PBEsol run on NaCl-type potassium iodide finished: theoretical smallest direct gap = 3.890 eV [measured: band gap = 6.3 eV (rocksalt, 80 K, direct, Γ15(3/2)-Γ1 interband threshold, optical absorption)]